Within r²SCAN+U, Fr2KMo3F12 (space group R-3m) is found to have an electron eff. mass (ab plane) of 0.88 mₑ and an electron effective mass along c of 15 mₑ. LiSnCl3 (space group R3c) was studied in r²SCAN+rVV10 shifted to the HSE06 gap, where its refractive index in the long-wavelength limit equals 1.97, its electronic part of the relative permittivity (ε_el) equals 3.86, its refractive index at a wavelength of 589 nm equals 2.03, its long-wavelength birefringence equals 0.016, its birefringence at 589 nm equals 0.023 and its Abbe number equals 21. Rb4P2S6 (space group P21/c) was studied in r²SCAN+rVV10, where its effective hole mass along the crystallographic c axis equals 3.0 mₑ and its effective hole mass parallel to b equals 14 mₑ. CaLaPH2 (space group Cmcm) was studied in r2SCAN, where its electron effective mass along c equals 0.25 mₑ, its m_e*[100] equals 0.45 mₑ and its m_e* along b equals 1.0 mₑ. Ca6GaGe2 (space group Immm) was studied in r2SCAN, where its resistivity–mean free path product along the worst axis equals 79.9 ×10⁻¹⁶ Ω m² and its degree of spin polarization of the current equals -23 %. CuNi3Sn2S8 (space group Imm2) was studied in HSE06, where its calculated energy gap equals 0.0 eV. KSn2Se4 (space group Cm) was studied in r²SCAN+rVV10, where its density of states effective mass for electrons equals 0.88 mₑ, its N_c at 300 K equals 2.1e+19 cm⁻³, its gap to the next-higher conduction band equals 0.52 eV, its hole effective mass m_h* equals 3.0 mₑ, its effective hole mass for density of states calculations equals 5.0 mₑ and its VB effective density of states at 300 K equals 2.8e+20 cm⁻³. CsRbH2Cl4 (space group I422) was studied in HSE06, where its calculated minimum direct energy gap equals 6.80 eV and its calculated fundamental gap including spin–orbit effects equals 6.75 eV. Within r²SCAN+U, Cs2Co2PaO6 (space group P21/m) is found to have an effective hole mass parallel to b of 1.5 mₑ. PdGaSb (space group P42/mmc) was studied in r2SCAN, where its density of states at the Fermi level equals 0.37 per eV per atom. Within r2SCAN, ZrCoRhSn (space group F-43m) is found to have a DOS at E_F with SOC of 0.16 per eV per atom. CuHgMn2O6 (space group C2/m) was studied in r²SCAN+U shifted to the HSE06 gap, where its refractive index in the long-wavelength limit equals 2.21, its electronic part of the relative permittivity (ε_el) equals 4.90, its refractive index at a wavelength of 589 nm equals 2.34, its long-wavelength birefringence equals 0.246, its birefringence at 589 nm equals 0.287 and its photon energy hν at the 1 per micron onset of direct absorption equals 3.08 eV. Ca4Ag2AuZn (space group R-3m) was studied in r2SCAN, where its unscreened free-carrier plasma energy ħω_p equals 5.35 eV, its lowest principal unscreened plasma frequency equals 5.17 eV, its position of the lowest plasmon resonance equals 7.01 eV, its negative of the ratio of the real to the imaginary part of the permittivity at 633 nm equals 0.71, its solar absorptance of an opaque sample equals 29 % and its visible light transmittance of a 10 nm film equals 51 %. CrAl14 (space group P42/mnm) was studied in r2SCAN, where its minimum Al–Al interatomic distance equals 2.56 Å and its nearest-neighbour Cr–Al distance equals 2.62 Å. Within r²SCAN+rVV10, Rb2(N3)Br (space group P4/mbm) is found to have a Rb 4p electron count per atom (filled states) of 6.0, an occupied Rb 4p band center relative to the valence band maximum of -9.83 eV, a N 2p electron count per atom (filled states) of 3.3, an occupied N 2p band center relative to the valence band maximum of -4.08 eV, a Br 4p electron count per atom (filled states) of 5.8 and an occupied Br 4p band center relative to the valence band maximum of -1.49 eV. ZrTi4Pd5 (space group P4/mmm) was studied in r2SCAN, where its resistivity–mean free path product along the worst axis equals 14.0 ×10⁻¹⁶ Ω m².